Relaxed structures from a DFT study of Ir(cyclo[C(CH2CH2)CHCHCHCH])(chd) adsorbed on Ir(100)

They can include metastable forms and reference structures, such as a clean host or a free molecule. Learned potentials proposed many of the starting structures, and made any amorphous part.

A slab (C13H16Ir126), relaxed in rev-vdW-DF2 with the first 75 atoms held:
155
Lattice="13.643 0 0 0 13.643 0 0 0 27.5" pbc="T T F"
Ir 0 0 6
Ir 2.729 0 6
Ir 5.457 0 6
Ir 8.186 0 6
Ir 10.914 0 6
Ir 0 2.729 6
Ir 2.729 2.729 6
Ir 5.457 2.729 6
Ir 8.186 2.729 6
Ir 10.914 2.729 6
Ir 0 5.457 6
Ir 2.729 5.457 6
Ir 5.457 5.457 6
Ir 8.186 5.457 6
Ir 10.914 5.457 6
Ir 0 8.186 6
Ir 2.729 8.186 6
Ir 5.457 8.186 6
Ir 8.186 8.186 6
Ir 10.914 8.186 6
Ir 0 10.914 6
Ir 2.729 10.914 6
Ir 5.457 10.914 6
Ir 8.186 10.914 6
Ir 10.914 10.914 6
Ir 1.364 1.364 7.929
Ir 4.093 1.364 7.929
Ir 6.822 1.364 7.929
Ir 9.55 1.364 7.929
Ir 12.279 1.364 7.929
Ir 1.364 4.093 7.929
Ir 4.093 4.093 7.929
Ir 6.822 4.093 7.929
Ir 9.55 4.093 7.929
Ir 12.279 4.093 7.929
Ir 1.364 6.822 7.929
Ir 4.093 6.822 7.929
Ir 6.822 6.822 7.929
Ir 9.55 6.822 7.929
Ir 12.279 6.822 7.929
Ir 1.364 9.55 7.929
Ir 4.093 9.55 7.929
Ir 6.822 9.55 7.929
Ir 9.55 9.55 7.929
Ir 12.279 9.55 7.929
Ir 1.364 12.279 7.929
Ir 4.093 12.279 7.929
Ir 6.822 12.279 7.929
Ir 9.55 12.279 7.929
Ir 12.279 12.279 7.929
Ir 0 0 9.859
Ir 2.729 0 9.859
Ir 5.457 0 9.859
Ir 8.186 0 9.859
Ir 10.914 0 9.859
Ir 0 2.729 9.859
Ir 2.729 2.729 9.859
Ir 5.457 2.729 9.859
Ir 8.186 2.729 9.859
Ir 10.914 2.729 9.859
Ir 0 5.457 9.859
Ir 2.729 5.457 9.859
Ir 5.457 5.457 9.859
Ir 8.186 5.457 9.859
Ir 10.914 5.457 9.859
Ir 0 8.186 9.859
Ir 2.729 8.186 9.859
Ir 5.457 8.186 9.859
Ir 8.186 8.186 9.859
Ir 10.914 8.186 9.859
Ir 0 10.914 9.859
Ir 2.729 10.914 9.859
Ir 5.457 10.914 9.859
Ir 8.186 10.914 9.859
Ir 10.914 10.914 9.859
Ir 1.36 1.37 11.8
Ir 4.096 1.364 11.806
Ir 6.823 1.361 11.804
Ir 9.554 1.361 11.807
Ir 12.276 1.362 11.807
Ir 1.365 4.078 11.792
Ir 4.099 4.082 11.813
Ir 6.821 4.085 11.809
Ir 9.555 4.081 11.804
Ir 12.275 4.082 11.792
Ir 1.375 6.831 11.826
Ir 6.807 6.832 11.812
Ir 9.559 6.821 11.803
Ir 12.286 6.826 11.809
Ir 4.097 9.52 11.849
Ir 1.382 9.55 11.843
Ir 9.546 9.552 11.817
Ir 12.282 9.553 11.816
Ir 1.358 12.295 11.783
Ir 4.094 12.281 11.791
Ir 6.825 12.282 11.794
Ir 9.554 12.28 11.798
Ir 12.28 12.28 11.801
Ir 4.09 6.828 11.854
Ir 6.81 9.543 11.857
Ir 2.724 0.011 13.612
Ir 13.642 0.007 13.622
Ir -0.001 2.725 13.625
Ir 2.729 2.723 13.627
Ir 5.461 2.705 13.627
Ir 8.188 2.707 13.623
Ir 10.915 2.728 13.627
Ir 2.716 5.41 13.619
Ir 13.634 5.424 13.603
Ir 8.202 5.451 13.629
Ir 10.935 5.453 13.617
Ir 10.923 8.183 13.621
Ir 8.19 10.945 13.625
Ir 10.91 10.921 13.628
Ir 13.64 10.948 13.617
Ir 5.459 13.634 13.622
Ir 8.186 13.637 13.626
Ir 10.914 13.639 13.627
Ir 5.485 5.432 13.677
Ir 8.225 8.169 13.673
Ir 13.639 8.184 13.682
Ir 5.441 10.932 13.678
Ir 2.719 11.024 13.656
Ir 2.654 8.061 13.839
Ir 5.463 8.192 13.842
Ir 3.824 9.751 15.453
C 7.765 5.963 15.635
C 6.279 5.774 15.667
C 8.015 7.441 15.694
H 0.833 10.79 15.703
C 5.687 7.115 15.823
C 1.8 7.624 15.844
C 0.337 7.952 15.782
H 1.988 6.544 15.949
C 6.724 8.116 15.895
H 13.371 7.057 15.988
H 7.181 10.201 16.022
H 8.892 7.806 16.24
H 5.874 4.945 16.259
H 8.383 5.311 16.264
H 4.721 7.229 16.304
H 12.54 9.449 16.42
C 6.649 9.437 16.622
C 2.646 8.45 16.729
C 13.55 9.101 16.689
C 0.887 10.272 16.7
C 2.292 9.805 17.013
C 5.253 9.933 16.976
H 5.284 11.009 17.223
H 3.313 7.918 17.416
H 0.577 11.041 17.423
H 7.247 9.313 17.55
H 13.487 8.688 17.717
H 4.87 9.401 17.866
H 2.757 10.266 17.89

A slab (C13H16Ir126), relaxed in rev-vdW-DF2 with the first 75 atoms held:
155
Lattice="13.643 0 0 0 13.643 0 0 0 27.5" pbc="T T F"
Ir 0 0 6
Ir 2.729 0 6
Ir 5.457 0 6
Ir 8.186 0 6
Ir 10.914 0 6
Ir 0 2.729 6
Ir 2.729 2.729 6
Ir 5.457 2.729 6
Ir 8.186 2.729 6
Ir 10.914 2.729 6
Ir 0 5.457 6
Ir 2.729 5.457 6
Ir 5.457 5.457 6
Ir 8.186 5.457 6
Ir 10.914 5.457 6
Ir 0 8.186 6
Ir 2.729 8.186 6
Ir 5.457 8.186 6
Ir 8.186 8.186 6
Ir 10.914 8.186 6
Ir 0 10.914 6
Ir 2.729 10.914 6
Ir 5.457 10.914 6
Ir 8.186 10.914 6
Ir 10.914 10.914 6
Ir 1.364 1.364 7.929
Ir 4.093 1.364 7.929
Ir 6.822 1.364 7.929
Ir 9.55 1.364 7.929
Ir 12.279 1.364 7.929
Ir 1.364 4.093 7.929
Ir 4.093 4.093 7.929
Ir 6.822 4.093 7.929
Ir 9.55 4.093 7.929
Ir 12.279 4.093 7.929
Ir 1.364 6.822 7.929
Ir 4.093 6.822 7.929
Ir 6.822 6.822 7.929
Ir 9.55 6.822 7.929
Ir 12.279 6.822 7.929
Ir 1.364 9.55 7.929
Ir 4.093 9.55 7.929
Ir 6.822 9.55 7.929
Ir 9.55 9.55 7.929
Ir 12.279 9.55 7.929
Ir 1.364 12.279 7.929
Ir 4.093 12.279 7.929
Ir 6.822 12.279 7.929
Ir 9.55 12.279 7.929
Ir 12.279 12.279 7.929
Ir 0 0 9.859
Ir 2.729 0 9.859
Ir 5.457 0 9.859
Ir 8.186 0 9.859
Ir 10.914 0 9.859
Ir 0 2.729 9.859
Ir 2.729 2.729 9.859
Ir 5.457 2.729 9.859
Ir 8.186 2.729 9.859
Ir 10.914 2.729 9.859
Ir 0 5.457 9.859
Ir 2.729 5.457 9.859
Ir 5.457 5.457 9.859
Ir 8.186 5.457 9.859
Ir 10.914 5.457 9.859
Ir 0 8.186 9.859
Ir 2.729 8.186 9.859
Ir 5.457 8.186 9.859
Ir 8.186 8.186 9.859
Ir 10.914 8.186 9.859
Ir 0 10.914 9.859
Ir 2.729 10.914 9.859
Ir 5.457 10.914 9.859
Ir 8.186 10.914 9.859
Ir 10.914 10.914 9.859
Ir 1.345 1.362 11.79
Ir 4.088 1.365 11.813
Ir 6.812 1.382 11.84
Ir 9.562 1.363 11.784
Ir 12.285 1.363 11.8
Ir 1.36 4.098 11.799
Ir 9.552 4.098 11.805
Ir 12.28 4.1 11.806
Ir 1.367 6.826 11.807
Ir 4.106 6.814 11.838
Ir 6.813 6.792 11.804
Ir 9.58 6.828 11.796
Ir 12.28 6.835 11.827
Ir 1.361 9.548 11.803
Ir 4.099 9.549 11.824
Ir 12.27 9.545 11.832
Ir 6.816 9.571 11.802
Ir 9.558 9.56 11.816
Ir 1.356 12.272 11.79
Ir 4.092 12.277 11.814
Ir 6.811 12.296 11.808
Ir 9.553 12.288 11.791
Ir 12.279 12.277 11.805
Ir 4.111 4.099 11.855
Ir 6.805 4.089 11.861
Ir 8.208 0.009 13.618
Ir 10.915 0.005 13.622
Ir 2.668 2.732 13.607
Ir 10.924 2.724 13.616
Ir 13.632 2.73 13.624
Ir 0.009 5.458 13.629
Ir 2.714 5.468 13.64
Ir 10.936 5.451 13.62
Ir 0.008 8.188 13.637
Ir 2.711 8.191 13.633
Ir 8.187 8.163 13.565
Ir 0.004 10.917 13.628
Ir 2.724 10.912 13.626
Ir 5.46 10.927 13.631
Ir 10.91 10.944 13.621
Ir 8.185 10.953 13.616
Ir 2.686 13.624 13.6
Ir 13.636 13.64 13.623
Ir 8.284 2.698 13.656
Ir 8.237 5.474 13.75
Ir 5.491 8.217 13.675
Ir 10.881 8.211 13.73
Ir 5.442 13.641 13.694
Ir 5.298 2.637 13.788
Ir 5.445 5.55 13.824
Ir 6.894 3.841 15.378
C 7.961 7.728 15.603
C 6.456 7.902 15.628
C 5.106 0.424 15.78
C 4.722 1.873 15.779
H 3.631 2.025 15.829
C 8.203 6.259 15.797
C 5.852 6.541 15.822
C 10.431 8.361 15.827
H 7.953 1.034 15.95
H 4.221 13.434 15.96
H 8.728 9.706 16.059
H 10.778 7.391 16.22
H 6.065 8.745 16.214
H 11.103 9.137 16.223
H 9.147 5.982 16.276
H 4.88 6.516 16.327
C 8.982 8.65 16.269
C 6.951 5.652 16.352
H 6.624 12.712 16.54
C 5.466 2.807 16.645
C 6.208 0.062 16.771
C 7.333 1.094 16.871
C 6.787 2.496 17.085
H 4.879 3.585 17.146
H 6.925 5.474 17.446
H 8.917 8.518 17.373
H 8.014 0.837 17.697
H 5.718 13.624 17.763
H 7.171 3.035 17.959

A slab (C13H16Ir126), relaxed in rev-vdW-DF2 with the first 75 atoms held:
155
Lattice="13.643 0 0 0 13.643 0 0 0 27.5" pbc="T T F"
Ir 0 0 6
Ir 2.729 0 6
Ir 5.457 0 6
Ir 8.186 0 6
Ir 10.914 0 6
Ir 0 2.729 6
Ir 2.729 2.729 6
Ir 5.457 2.729 6
Ir 8.186 2.729 6
Ir 10.914 2.729 6
Ir 0 5.457 6
Ir 2.729 5.457 6
Ir 5.457 5.457 6
Ir 8.186 5.457 6
Ir 10.914 5.457 6
Ir 0 8.186 6
Ir 2.729 8.186 6
Ir 5.457 8.186 6
Ir 8.186 8.186 6
Ir 10.914 8.186 6
Ir 0 10.914 6
Ir 2.729 10.914 6
Ir 5.457 10.914 6
Ir 8.186 10.914 6
Ir 10.914 10.914 6
Ir 1.364 1.364 7.929
Ir 4.093 1.364 7.929
Ir 6.822 1.364 7.929
Ir 9.55 1.364 7.929
Ir 12.279 1.364 7.929
Ir 1.364 4.093 7.929
Ir 4.093 4.093 7.929
Ir 6.822 4.093 7.929
Ir 9.55 4.093 7.929
Ir 12.279 4.093 7.929
Ir 1.364 6.822 7.929
Ir 4.093 6.822 7.929
Ir 6.822 6.822 7.929
Ir 9.55 6.822 7.929
Ir 12.279 6.822 7.929
Ir 1.364 9.55 7.929
Ir 4.093 9.55 7.929
Ir 6.822 9.55 7.929
Ir 9.55 9.55 7.929
Ir 12.279 9.55 7.929
Ir 1.364 12.279 7.929
Ir 4.093 12.279 7.929
Ir 6.822 12.279 7.929
Ir 9.55 12.279 7.929
Ir 12.279 12.279 7.929
Ir 0 0 9.859
Ir 2.729 0 9.859
Ir 5.457 0 9.859
Ir 8.186 0 9.859
Ir 10.914 0 9.859
Ir 0 2.729 9.859
Ir 2.729 2.729 9.859
Ir 5.457 2.729 9.859
Ir 8.186 2.729 9.859
Ir 10.914 2.729 9.859
Ir 0 5.457 9.859
Ir 2.729 5.457 9.859
Ir 5.457 5.457 9.859
Ir 8.186 5.457 9.859
Ir 10.914 5.457 9.859
Ir 0 8.186 9.859
Ir 2.729 8.186 9.859
Ir 5.457 8.186 9.859
Ir 8.186 8.186 9.859
Ir 10.914 8.186 9.859
Ir 0 10.914 9.859
Ir 2.729 10.914 9.859
Ir 5.457 10.914 9.859
Ir 8.186 10.914 9.859
Ir 10.914 10.914 9.859
Ir 1.365 1.361 11.806
Ir 4.088 1.369 11.802
Ir 6.807 1.38 11.784
Ir 9.546 1.355 11.799
Ir 12.28 1.366 11.802
Ir 1.369 4.088 11.806
Ir 4.093 4.091 11.81
Ir 6.815 4.092 11.802
Ir 9.551 4.09 11.801
Ir 12.28 4.087 11.803
Ir 1.374 6.811 11.809
Ir 4.098 6.818 11.802
Ir 6.822 6.815 11.797
Ir 9.559 6.816 11.811
Ir 12.28 6.813 11.807
Ir 1.372 9.55 11.807
Ir 4.103 9.554 11.804
Ir 6.841 9.574 11.824
Ir 12.277 9.553 11.805
Ir 9.554 12.242 11.848
Ir 1.362 12.28 11.819
Ir 4.093 12.278 11.807
Ir 6.824 12.286 11.805
Ir 12.271 12.27 11.844
Ir 9.561 9.564 11.868
Ir 0.004 0.021 13.632
Ir 2.729 0 13.629
Ir 5.454 0.012 13.615
Ir 8.153 0.035 13.606
Ir 0.001 2.724 13.628
Ir 2.729 2.727 13.629
Ir 5.456 2.726 13.628
Ir 8.179 2.729 13.61
Ir 10.911 2.724 13.62
Ir 0.004 5.434 13.623
Ir 8.186 5.445 13.622
Ir 10.917 5.431 13.621
Ir 2.731 5.456 13.627
Ir 5.46 5.455 13.627
Ir 8.158 8.13 13.633
Ir 0.01 8.171 13.635
Ir 2.75 8.185 13.622
Ir 5.444 8.178 13.624
Ir 2.747 10.91 13.623
Ir 5.443 10.934 13.635
Ir 10.914 0.035 13.66
Ir 10.931 8.146 13.678
Ir 0.028 10.89 13.672
Ir 10.929 10.977 13.83
Ir 8.164 10.883 13.934
H 7.355 9.434 14.591
C 13.147 8.611 15.646
Ir 9.357 12.625 15.631
C 11.678 8.337 15.695
C 13.309 10.099 15.659
C 10.963 9.613 15.799
C 11.956 10.681 15.769
C 8.634 10.735 15.962
H 9.169 1.767 16.195
H 11.308 7.465 16.244
H 0.167 8.009 16.278
H 9.114 8.673 16.286
H 0.476 10.526 16.261
H 11.835 11.633 16.272
H 7.042 0.442 16.374
C 9.591 9.662 16.431
H 7.715 10.717 16.569
C 9.131 0.825 16.749
C 7.92 0.061 16.906
H 11.313 0.593 17.008
C 10.324 0.169 17.189
H 9.734 9.772 17.527
C 10.087 12.526 17.768
H 10.967 11.91 17.978
H 6.872 12.183 17.987
C 7.64 12.949 18.178
C 8.93 12.318 18.725
H 7.19 0.003 18.909
H 8.791 11.242 18.912
H 9.205 12.759 19.7

A slab (C13H16Ir126), relaxed in rev-vdW-DF2 with the first 75 atoms held:
155
Lattice="13.643 0 0 0 13.643 0 0 0 27.5" pbc="T T F"
Ir 0 0 6
Ir 2.729 0 6
Ir 5.457 0 6
Ir 8.186 0 6
Ir 10.914 0 6
Ir 0 2.729 6
Ir 2.729 2.729 6
Ir 5.457 2.729 6
Ir 8.186 2.729 6
Ir 10.914 2.729 6
Ir 0 5.457 6
Ir 2.729 5.457 6
Ir 5.457 5.457 6
Ir 8.186 5.457 6
Ir 10.914 5.457 6
Ir 0 8.186 6
Ir 2.729 8.186 6
Ir 5.457 8.186 6
Ir 8.186 8.186 6
Ir 10.914 8.186 6
Ir 0 10.914 6
Ir 2.729 10.914 6
Ir 5.457 10.914 6
Ir 8.186 10.914 6
Ir 10.914 10.914 6
Ir 1.364 1.364 7.929
Ir 4.093 1.364 7.929
Ir 6.822 1.364 7.929
Ir 9.55 1.364 7.929
Ir 12.279 1.364 7.929
Ir 1.364 4.093 7.929
Ir 4.093 4.093 7.929
Ir 6.822 4.093 7.929
Ir 9.55 4.093 7.929
Ir 12.279 4.093 7.929
Ir 1.364 6.822 7.929
Ir 4.093 6.822 7.929
Ir 6.822 6.822 7.929
Ir 9.55 6.822 7.929
Ir 12.279 6.822 7.929
Ir 1.364 9.55 7.929
Ir 4.093 9.55 7.929
Ir 6.822 9.55 7.929
Ir 9.55 9.55 7.929
Ir 12.279 9.55 7.929
Ir 1.364 12.279 7.929
Ir 4.093 12.279 7.929
Ir 6.822 12.279 7.929
Ir 9.55 12.279 7.929
Ir 12.279 12.279 7.929
Ir 0 0 9.859
Ir 2.729 0 9.859
Ir 5.457 0 9.859
Ir 8.186 0 9.859
Ir 10.914 0 9.859
Ir 0 2.729 9.859
Ir 2.729 2.729 9.859
Ir 5.457 2.729 9.859
Ir 8.186 2.729 9.859
Ir 10.914 2.729 9.859
Ir 0 5.457 9.859
Ir 2.729 5.457 9.859
Ir 5.457 5.457 9.859
Ir 8.186 5.457 9.859
Ir 10.914 5.457 9.859
Ir 0 8.186 9.859
Ir 2.729 8.186 9.859
Ir 5.457 8.186 9.859
Ir 8.186 8.186 9.859
Ir 10.914 8.186 9.859
Ir 0 10.914 9.859
Ir 2.729 10.914 9.859
Ir 5.457 10.914 9.859
Ir 8.186 10.914 9.859
Ir 10.914 10.914 9.859
Ir 1.36 1.358 11.801
Ir 4.083 1.369 11.812
Ir 6.822 1.374 11.832
Ir 9.553 1.372 11.819
Ir 12.265 1.355 11.828
Ir 1.356 4.093 11.795
Ir 4.074 4.095 11.814
Ir 6.801 4.102 11.795
Ir 9.537 4.084 11.833
Ir 12.274 4.082 11.804
Ir 1.362 6.824 11.799
Ir 4.099 6.816 11.815
Ir 6.822 6.829 11.816
Ir 9.545 6.817 11.813
Ir 12.281 6.814 11.799
Ir 1.367 9.544 11.8
Ir 9.555 9.537 11.801
Ir 12.289 9.536 11.811
Ir 4.093 9.553 11.8
Ir 6.83 9.565 11.816
Ir 1.376 12.273 11.797
Ir 4.1 12.282 11.806
Ir 6.838 12.285 11.832
Ir 9.556 12.289 11.81
Ir 12.288 12.276 11.801
Ir 2.732 0.001 13.626
Ir 2.694 2.726 13.622
Ir 13.636 2.725 13.623
Ir 10.925 5.442 13.626
Ir 2.684 5.461 13.616
Ir 13.635 5.454 13.624
Ir 10.917 8.148 13.62
Ir 0.002 8.177 13.626
Ir 2.727 8.188 13.626
Ir 5.455 8.229 13.618
Ir 8.186 8.196 13.622
Ir 0.027 10.903 13.617
Ir 2.736 10.914 13.625
Ir 5.452 10.922 13.631
Ir 10.909 10.876 13.623
Ir 0.029 13.63 13.622
Ir 5.45 13.636 13.628
Ir 8.185 0.036 13.687
Ir 5.423 2.746 13.658
Ir 10.947 2.743 13.69
Ir 5.393 5.518 13.73
Ir 8.171 5.455 13.671
Ir 8.217 10.933 13.699
Ir 8.06 2.808 13.837
Ir 11.026 13.487 13.827
Ir 9.648 1.399 15.322
C 5.79 3.35 15.67
C 7.296 3.502 15.749
C 7.586 4.99 15.681
C 10.388 11.218 15.662
C 5.219 4.71 15.777
C 6.279 5.674 15.782
C 8.9 11.05 15.757
C 10.98 12.57 15.856
H 7.567 12.789 15.955
H 8.673 10.026 16.091
H 10.962 10.412 16.149
H 12.059 12.531 16.058
H 4.219 4.897 16.172
H 6.179 6.695 16.15
H 5.348 2.563 16.296
H 8.407 5.359 16.309
C 8.142 12.093 16.598
C 10.239 13.541 16.704
H 9.893 3.62 16.76
H 7.399 1.793 17.046
C 9.39 2.66 16.958
C 7.875 2.789 16.969
H 7.386 11.576 17.212
H 10.932 0.446 17.365
C 9.083 12.92 17.481
H 9.777 2.238 17.898
H 7.538 3.342 17.876
H 8.512 0.043 18.029
H 9.527 12.258 18.252
